Bi2O5S (P-1)
functional: r2SCAN+rVV10
atomic volume: 13.7 Å^3/atom